Calculated properties

compound & space group & method & electronic density of states near the Fermi level (within about 0.4 eV) [states/eV per atom] & spin polarisation in the vicinity of the Fermi level [%] & maximum site-projected spin moment [Bohr magnetons] \\
\hline
intermetallic Pt12Ni3Cu & P4/mmm & DFT (LDA) & 1.398 & -15.24 & 0.544 \\